Simulation summary

When the reaction HfCp(NMe2)3 → C11H22HfN3* + H* (by C-H scission; HfCp(NMe2)3 = (cyclopentadienyl)tris(dimethylamido)hafnium) at a full inhibitor layer of benzenethiol (bound by PhSH → C6H5S* + ½ H2; 2.0 per nm²), less one molecule per cell, on bare W(110) (1.48 nm² cell, gas at 10 Pa) is calculated with transition-state theory on rev-vdW-DF2//r²SCAN+rVV10 (remark: not checked against measurements; with estimated vibrations), the log10(net TOF / s⁻¹) at 150 °C, without competing reactions is 4.1, the log10(net TOF / s⁻¹) at 250 °C, without competing reactions is 4.1 and the log10(net TOF / s⁻¹) at 350 °C, without competing reactions is 4.0.
When the reaction [C6H6N]* + Ru(tmm)(CO)3 → [C6H6N]Ru(tmm)(CO)2* + CO (Ru(tmm)(CO)3 = tricarbonyl(trimethylenemethane)ruthenium) at a full inhibitor layer of aniline (bound by aniline → C6H6N* + H*; 1.7 per nm²) on clean amorphous HfO2 (1.19 nm² supercell, gas pressure 10 Pa) is calculated with transition-state theory on optB88-vdW//r²SCAN+rVV10 (remark: not checked against measurements; an unconfirmed saddle; one patch of a glass that a learned potential made; with estimated vibrations), the log10(net TOF / s⁻¹) at 150 °C, without competing reactions is -16.2, the log10(net TOF / s⁻¹) at 250 °C, without competing reactions is -13.3 and the log10(net TOF / s⁻¹) at 350 °C, without competing reactions is -11.3.
When the reaction Ru(tmm)(CO)3 → Ru(tmm)(CO)2* + CO (Ru(tmm)(CO)3 = tricarbonyl(trimethylenemethane)ruthenium) at a full inhibitor layer of phenol (bound by phenol + OH* → C6H5O* + H2O; 4.1 per nm²), less one molecule per cell, on amorphous SiO2 with 4.1×10¹⁴ OH/cm² (1.45 nm² supercell, gas pressure 10 Pa) is calculated with transition-state theory on optB88-vdW//r²SCAN+rVV10 (remark: not checked against measurements; a product has no bond to the surface, and might desorb; from a constrained structure, not a true saddle; one patch of a glass that a learned potential made; the constraint may raise the top; the slab has a lower form; with estimated vibrations), the log10(net TOF / s⁻¹) at 150 °C, without competing reactions is -25.6, the log10(net TOF / s⁻¹) at 250 °C, without competing reactions is -21.0 and the log10(net TOF / s⁻¹) at 350 °C, without competing reactions is -17.9.
We ran transition-state theory on rev-vdW-DF2//r²SCAN+rVV10 on the reaction Mo(CO)6 → Mo(CO)5* + CO* at a full inhibitor layer of acetic acid (bound by AcOH → C2H3O* + O* + ½ H2; 3.9 per nm²) on bare Mo(110) slab (1.54 nm² supercell, gas pressure 10 Pa) (remark: not checked against measurements; from a constrained structure, not a true saddle; other bonds change too; with estimated vibrations) and found that its log10(net TOF / s⁻¹) at 150 °C, without competing reactions is -13.1, its log10(net TOF / s⁻¹) at 250 °C, without competing reactions is -11.3 and its log10(net TOF / s⁻¹) at 350 °C, without competing reactions is -10.1.
When the reaction C3H9OSi* + H* → C3H10OSi at a full inhibitor layer of (dimethylamino)trimethylsilane (bound by SiMe3(NMe2) + H* → SiC3H9* + C2H7N; 2.3 per nm²) on hydroxylated rutile-type SnO2(110) with 4.7 μ1-OH and 4.7 μ2-OH per nm² (cell footprint 1.29 nm²) is calculated with transition-state theory on HSE06-D3(BJ)//r²SCAN+rVV10 (remark: r2SCAN+rVV10 missed its lab check on layers' densities and losses; no saddle was found; sensitive to the slab's thickness), the log10(net TOF / s⁻¹) at 150 °C, without competing reactions is -10.4, the log10(net TOF / s⁻¹) at 250 °C, without competing reactions is -4.8, the log10(net TOF / s⁻¹) at 350 °C, without competing reactions is -1.0 and the log10(net TOF / s⁻¹) at 450 °C, without competing reactions is 1.7.
We ran transition-state theory on rev-vdW-DF2//r²SCAN+rVV10 on the reaction O-H* + MoCl5 → O-MoCl4* + HCl on (2×1)-reconstructed Si(100) with each dimer capped by one OH and one H (OH groups all on the same side of the row) (1.18 nm² supercell, gas pressure 10 Pa) (remark: this method missed its lab check on sticking probabilities; a lower, reacted state exists; includes a surface proton's move; other bonds change too) and found that its log10(net TOF / s⁻¹) at 150 °C, without competing reactions is 4.2, its log10(net TOF / s⁻¹) at 250 °C, without competing reactions is 4.1, its log10(net TOF / s⁻¹) at 350 °C, without competing reactions is 4.1 and its log10(net TOF / s⁻¹) at 450 °C, without competing reactions is 4.0.
When the reaction O-H* + HfCl4 → O-HfCl3* + HCl at a full inhibitor layer of aniline (bound by aniline + OH* → C6H6N* + H2O; 3.3 per nm²) on hydroxylated (0001) face of hexagonal La2O3 at an areal OH density of 10.0 nm⁻² (1.20 nm² supercell, gas pressure 10 Pa) is calculated with transition-state theory on rev-vdW-DF2//r²SCAN+rVV10 (remark: not checked against measurements; from a constrained structure, not a true saddle; the slab has a lower form; the surface has many forms, and lower ones may exist; with estimated vibrations), the log10(net TOF / s⁻¹) at 150 °C, without competing reactions is -9.5, the log10(net TOF / s⁻¹) at 250 °C, without competing reactions is -7.7 and the log10(net TOF / s⁻¹) at 350 °C, without competing reactions is -6.5.
We ran transition-state theory on r²SCAN+rVV10 on the reaction TiI4 → TiI3* + I* at a full inhibitor layer of aniline (bound by aniline → C6H6N* + ½ H2; 5.4 per nm²), less one molecule per cell, on bare Cu(111) slab (1.48 nm² supercell, gas pressure 10 Pa) (remark: not checked against measurements; the product can fall back, so it assumes a further step that takes 1 s; with estimated vibrations) and found that its log10(net TOF / s⁻¹) at 250 °C, without competing reactions is -6.4, its log10(net TOF / s⁻¹) at 400 °C, without competing reactions is -7.8 and its log10(net TOF / s⁻¹) at 550 °C, without competing reactions is -8.7.
When the reaction Mo(NMe2)3* + H2 → MoH(NMe2)2* + HNMe2 on TiN(111), with a full layer of O in the places of the next N, and H on one O in three, carrying the product of O-H* + Mo(NMe2)4 → O-Mo(NMe2)3* + HNMe2 (0.93 nm² supercell, gas pressure 10 Pa) is calculated with transition-state theory on optB88-vdW//r²SCAN+rVV10 (remark: not checked against measurements; the precursor's own reaction is doubtful), the log10(net TOF / s⁻¹) at 150 °C, without competing reactions is -16.7, the log10(net TOF / s⁻¹) at 250 °C, without competing reactions is -12.9, the log10(net TOF / s⁻¹) at 350 °C, without competing reactions is -10.4 and the log10(net TOF / s⁻¹) at 450 °C, without competing reactions is -8.5.
We ran transition-state theory on rev-vdW-DF2//r²SCAN+rVV10 on the reaction Hf(NMe2)4 → C8H23HfN4* + H* (by C-H scission; Hf(NMe2)4 = tetrakis(dimethylamido)hafnium) at a full inhibitor layer of butanethiol (bound by BuSH → C4H9S* + H*; 5.1 per nm²), less one molecule per cell, on bare TiSi2(001) in the C54 phase (1.57 nm² supercell, gas pressure 10 Pa) (remark: not checked against measurements; a product has no bond to the surface, and might desorb; an unconfirmed saddle; assumes that the H is carried off; the slab has a lower form; with estimated vibrations) and found that its log10(net TOF / s⁻¹) at 150 °C, without competing reactions is -25.6, its log10(net TOF / s⁻¹) at 250 °C, without competing reactions is -22.1 and its log10(net TOF / s⁻¹) at 350 °C, without competing reactions is -19.7.
When the reaction [C6H5N]H* + MoO2(acac)2 → [C6H5N]MoO2(acac)* + Hacac (MoO2(acac)2 = bis(acetylacetonato)dioxomolybdenum) at a full inhibitor layer of aniline (bound by aniline + OH* → C6H6N* + H2O; 4.5 per nm²) on amorphous Al2O3 with 7.2×10¹⁴ OH/cm² (1.11 nm² supercell, gas pressure 10 Pa) is calculated with transition-state theory on rev-vdW-DF2//r²SCAN+rVV10 (remark: not checked against measurements; crowded by its periodic images; from a constrained structure, not a true saddle; one patch of a glass that a learned potential made; the final products' energy is unknown; the slab has a lower form; with estimated vibrations), the log10(net TOF / s⁻¹) at 150 °C, without competing reactions is -53.6, the log10(net TOF / s⁻¹) at 250 °C, without competing reactions is -44.2 and the log10(net TOF / s⁻¹) at 350 °C, without competing reactions is -37.9.
When the reaction [C6H5O]* + Ru(EtCp)2 → EtCp* + [C6H5O]Ru(EtCp) (Ru(EtCp)2 = bis(ethylcyclopentadienyl)ruthenium) at a full inhibitor layer of phenol (bound by phenol → C6H5O* + H*; 1.7 per nm²) on amorphous Si3N4 with 4.3 NH2 and 4.3 NH per nm² (1.16 nm² cell, gas at 10 Pa) is calculated with transition-state theory on ωB97M-V//r²SCAN+rVV10 (remark: not checked against measurements; from a constrained structure, not a true saddle; its edge-sharing tetrahedra may be unusually reactive; one patch of a glass that a learned potential made; the final products' energy is unknown; the slab has a lower form; with estimated vibrations), the log10(net TOF / s⁻¹) at 150 °C, without competing reactions is -58.1, the log10(net TOF / s⁻¹) at 250 °C, without competing reactions is -47.2 and the log10(net TOF / s⁻¹) at 350 °C, without competing reactions is -39.9.